Simulation summary

aqueous H2O2 + Hf(OH)3(OHfF2(OH)) reaction that gives HfF2(OH)(OOH) + Hf(OH)4, 1 molar in pure water, molecules treated as undissociated, explicit solvent omitted
functional: ωB97M-V/SMD//B3LYP-D4
remark: checked against only a few measurements
reaction free energy at 25 °C: 7.6 kJ mol⁻¹
electronic energy difference ΔEel (products minus reactants): 21.2 kJ mol⁻¹

the aqueous reaction S(O)2(OH)(OOH) + H15FOSi10 (SMILES O[Si]1(F)[SiH]2[SiH2][SiH]3[SiH2][SiH]([SiH2]2)[SiH2][SiH]1[SiH2]3) → H2SO4 + H15FO2Si10 (SMILES O[Si]1(F)O[SiH]2[SiH2][SiH]3[SiH2][SiH]([SiH2]2)[SiH2][SiH]1[SiH2]3), undissociated molecules at 1 mol/L in pure water, no explicit solvent
functional: ωB97M-V/SMD//B3LYP-D4
remark: checked against only a few measurements
reaction free energy at 25 °C: -539.1 kJ mol⁻¹
electronic energy difference ΔEel (products minus reactants): -543.9 kJ mol⁻¹

reaction of HOCl with GeH2(SiH3)2 in water to give HCl and GeH(OH)(SiH3)2, 1 molar in pure water, molecules treated as undissociated, explicit solvent omitted
functional: ωB97M-V/SMD//B3LYP-D4
remark: checked against only a few measurements
reaction free energy at 25 °C: -261.2 kJ mol⁻¹
electronic energy difference ΔEel (products minus reactants): -267.9 kJ mol⁻¹

aqueous H2O2 + Sn(OH)3(OSnF(OH)2) reaction that gives SnF(OH)2(OOH) + Sn(OH)4, 1 molar in pure water, molecules treated as undissociated, explicit solvent omitted
functional: ωB97M-V/C-PCM//B3LYP-D4
remark: checked against only a few measurements
reaction free energy at 25 °C: 19.8 kJ mol⁻¹

reaction of Si(CH3)2(OSiH3)(CH2CH3) with H2O in water to give Si(OH)(CH3)2(CH2CH3) and SiH3(OH), 1 molar in pure water, molecules treated as undissociated, explicit solvent omitted
functional: ωB97M-V/SMD//B3LYP-D4
remark: checked against only a few measurements
reaction free energy at 25 °C: 8.2 kJ mol⁻¹
electronic energy difference ΔEel (products minus reactants): 22.7 kJ mol⁻¹

reaction of SiF(OH)2(CH3) with NH2OH in water to give CH4 and SiF(OH)2(ONH2), 1 molar in pure water, molecules treated as undissociated, explicit solvent omitted
functional: ωB97M-V/C-PCM//B3LYP-D4
remark: checked against only a few measurements
reaction free energy at 25 °C: -84.3 kJ mol⁻¹

reaction of HF with Zr(OH)(OSiH3)3 in water to give SiH3(OH) and ZrF(OH)(OSiH3)2, 1 molar in pure water, molecules treated as undissociated, explicit solvent omitted
functional: DLPNO-CCSD(T)/CBS//B3LYP-D4 plus ωB97M-V/SMD solvation
remark: checked against only a few measurements; the continuum hydrates HF too weakly
reaction free energy at 25 °C: -30.8 kJ mol⁻¹

reaction of NH2OH with SiF(OH)2(CH2SiH3) in water to give SiH3(CH3) and SiF(OH)2(ONH2), 1 molar in pure water, molecules treated as undissociated, explicit solvent omitted
functional: r2SCAN-D4/SMD//B3LYP-D4
remark: checked against only a few measurements
reaction free energy at 25 °C: -80.8 kJ mol⁻¹

the aqueous reaction H2O2 + SiH2(OH)2 → H2O + SiH(OH)3, undissociated molecules at 1 mol/L in pure water, no explicit solvent
functional: ωB97M-V/C-PCM//B3LYP-D4
remark: checked against only a few measurements
reaction free energy at 25 °C: -446.6 kJ mol⁻¹

aqueous reaction H2O2 + H8O6Si4 (SMILES O[Si]1(O)O[SiH2]O[SiH2]O[SiH2]O1) → Si(OH)2(OOH)(OSiH2OSiH2OSiH2OH), 1 molar in pure water, molecules treated as undissociated, explicit solvent omitted
functional: LC-ωPBE-D3(BJ)/SMD//B3LYP-D4
remark: checked against only a few measurements
reaction free energy at 25 °C: 54.9 kJ mol⁻¹

formation of Ti(OH)(OSiH3)2(OP(O)(OH)2) and SiH3(OH) from H3PO4 and Ti(OH)(OSiH3)3 in water, 1 molar in pure water, molecules treated as undissociated, explicit solvent omitted
functional: r2SCAN-D4/SMD//B3LYP-D4
remark: checked against only a few measurements
reaction free energy at 25 °C: 8.1 kJ mol⁻¹

aqueous-solution reaction CH3C(O)OOH + SiF3(Ge(GeH3)3) ⇌ CH3COOH + SiF3(OGe(GeH3)3), read left to right, 1 molar in pure water, molecules treated as undissociated, explicit solvent omitted
functional: ωB97M-V/C-PCM//B3LYP-D4
remark: checked against only a few measurements
reaction free energy at 25 °C: -449.4 kJ mol⁻¹

the aqueous reaction H2O2 + Hf(OH)(OSiH3)3 → Hf(OH)(OOH)(OSiH3)2 + SiH3(OH), undissociated molecules at 1 mol/L in pure water, no explicit solvent
functional: LC-ωPBE-D3(BJ)/SMD//B3LYP-D4
remark: checked against only a few measurements
reaction free energy at 25 °C: 18.0 kJ mol⁻¹

reaction of H2O2 with AlCl2(NH2)(H2O) in water to give AlCl2(ONH2)(H2O) and H2O, 1 molar in pure water, molecules treated as undissociated, explicit solvent omitted
functional: DLPNO-CCSD(T)/CBS//B3LYP-D4 plus ωB97M-V/SMD solvation
remark: checked against only a few measurements
reaction free energy at 25 °C: -93.9 kJ mol⁻¹

aqueous HF + SiF3(OHf(OH)3) reaction that gives SiF4 + Hf(OH)4, 1 molar in pure water, molecules treated as undissociated, explicit solvent omitted
functional: ωB97M-V/SMD//B3LYP-D4
remark: checked against only a few measurements; the continuum hydrates HF too weakly
reaction free energy at 25 °C: 16.9 kJ mol⁻¹
electronic energy difference ΔEel (products minus reactants): 28.8 kJ mol⁻¹

reaction of S(O)2(OH)(OOH) with SiH2(OH)(SiH3) in water to give H2SO4 and SiH2(OH)(OSiH3), 1 molar in pure water, molecules treated as undissociated, explicit solvent omitted
functional: ωB97M-V/C-PCM//B3LYP-D4
remark: checked against only a few measurements
reaction free energy at 25 °C: -560.4 kJ mol⁻¹

aqueous H2O2 + Si(OH)3(OGa(OH)2(H2O)) reaction that gives Ga(OH)2(OOH)(H2O) + Si(OH)4, 1 molar in pure water, molecules treated as undissociated, explicit solvent omitted
functional: LC-ωPBE-D3(BJ)/SMD//B3LYP-D4
remark: checked against only a few measurements
reaction free energy at 25 °C: 24.8 kJ mol⁻¹

reaction of HOCl with SiH3(GeH3) in water to give HCl and GeH2(OH)(SiH3), 1 molar in pure water, molecules treated as undissociated, explicit solvent omitted
functional: LC-ωPBE-D3(BJ)/SMD//B3LYP-D4
remark: checked against only a few measurements
reaction free energy at 25 °C: -271.1 kJ mol⁻¹

the aqueous reaction HCl + In(OH)2(NHInCl2(H2O))(H2O) → In(OH)2(NH2)(H2O) + InCl3(H2O), undissociated molecules at 1 mol/L in pure water, no explicit solvent
functional: ωB97M-V/SMD//B3LYP-D4
remark: checked against only a few measurements
reaction free energy at 25 °C: -71.1 kJ mol⁻¹
electronic energy difference ΔEel (products minus reactants): -59.1 kJ mol⁻¹

aqueous H2O2 + In(NH2)2(NH3)(NHIn(NH2)2(NH3)) reaction that gives In(NH2)2(NH3)(OOH) + In(NH2)3(NH3), 1 molar in pure water, molecules treated as undissociated, explicit solvent omitted
functional: ωB97M-V/SMD//B3LYP-D4
remark: checked against only a few measurements
reaction free energy at 25 °C: -24.3 kJ mol⁻¹
electronic energy difference ΔEel (products minus reactants): -6.1 kJ mol⁻¹

reaction of HF with Si(OH)2(CH2OH)(OSiH3) in water to give SiF(OH)2(CH2OH) and SiH3(OH), 1 molar in pure water, molecules treated as undissociated, explicit solvent omitted
functional: r2SCAN-D4/SMD//B3LYP-D4
remark: checked against only a few measurements; the continuum hydrates HF too weakly
reaction free energy at 25 °C: -34.0 kJ mol⁻¹

the aqueous reaction H2O + In(NH2)2(NH3)(NHIn(NH2)2(NH3)) → In(OH)(NH2)2(NH3) + In(NH2)3(NH3), undissociated molecules at 1 mol/L in pure water, no explicit solvent
functional: ωB97M-V/SMD//B3LYP-D4
remark: checked against only a few measurements
reaction free energy at 25 °C: -23.9 kJ mol⁻¹
electronic energy difference ΔEel (products minus reactants): 8.1 kJ mol⁻¹

reaction of Br2 with Zn(OH)(SeH)(H2O)2 in water to give ZnBr(OH)(H2O)2 and SeHBr, 1 molar in pure water, molecules treated as undissociated, explicit solvent omitted
functional: PBE0-D3(BJ)/SMD//B3LYP-D4
remark: checked against only a few measurements
reaction free energy at 25 °C: -119.5 kJ mol⁻¹

reaction of CH3C(O)OOH with GeF(OH)(SiH3)2 in water to give CH3COOH and GeF(OH)(SiH3)(OSiH3), 1 molar in pure water, molecules treated as undissociated, explicit solvent omitted
functional: r2SCAN-D4/SMD//B3LYP-D4
remark: checked against only a few measurements
reaction free energy at 25 °C: -440.7 kJ mol⁻¹

reaction of H3PO4 with Ge(OH)3(NHGeF3) in water to give P(O)(OH)2(OGeF3) and Ge(OH)3(NH2), 1 molar in pure water, molecules treated as undissociated, explicit solvent omitted
functional: LC-ωPBE-D3(BJ)/SMD//B3LYP-D4
remark: checked against only a few measurements
reaction free energy at 25 °C: 22.8 kJ mol⁻¹

reaction of SiF3(SbH2) with H2O2 in water to give SiF3(OSbH2) and H2O, 1 molar in pure water, molecules treated as undissociated, explicit solvent omitted
functional: r2SCAN-D4/SMD//B3LYP-D4
remark: checked against only a few measurements
reaction free energy at 25 °C: -426.7 kJ mol⁻¹

reaction of NH2OH with GeH(GeH3)3 in water to give GeH(GeH3)2(ONH2) and GeH4, 1 molar in pure water, molecules treated as undissociated, explicit solvent omitted
functional: PBE0-D3(BJ)/SMD//B3LYP-D4
remark: checked against only a few measurements
reaction free energy at 25 °C: 31.3 kJ mol⁻¹

reaction of HF with AlCl2(PH2)(H2O) in water to give PH3 and AlFCl2(H2O), 1 molar in pure water, molecules treated as undissociated, explicit solvent omitted
functional: ωB97M-V/SMD//B3LYP-D4
remark: checked against only a few measurements; the continuum hydrates HF too weakly
reaction free energy at 25 °C: -141.5 kJ mol⁻¹
electronic energy difference ΔEel (products minus reactants): -134.5 kJ mol⁻¹

reaction of HBr with Zn(OH)(SH)(H2O)2 in water to give H2S and ZnBr(OH)(H2O)2, 1 molar in pure water, molecules treated as undissociated, explicit solvent omitted
functional: r2SCAN-D4/SMD//B3LYP-D4
remark: checked against only a few measurements
reaction free energy at 25 °C: -68.6 kJ mol⁻¹

the aqueous reaction Si(NH2)2(NHSiH3)2 + H2O2 → NH3 + Si(NH2)(OOH)(NHSiH3)2, undissociated molecules at 1 mol/L in pure water, no explicit solvent
functional: r2SCAN-D4/SMD//B3LYP-D4
remark: checked against only a few measurements
reaction free energy at 25 °C: -38.9 kJ mol⁻¹

the aqueous reaction H2O + Si(OH)3(SiF3) → SiH(OH)3 + SiF3(OH), undissociated molecules at 1 mol/L in pure water, no explicit solvent
functional: r2SCAN-D4/SMD//B3LYP-D4
remark: checked against only a few measurements
reaction free energy at 25 °C: -131.9 kJ mol⁻¹

the aqueous reaction HCl + W(O)2(OH)(NHW(O)2(OH)) → W(O)2(OH)(NH2) + W(O)2Cl(OH), undissociated molecules at 1 mol/L in pure water, no explicit solvent
functional: ωB97M-V/C-PCM//B3LYP-D4
remark: checked against only a few measurements
reaction free energy at 25 °C: -55.2 kJ mol⁻¹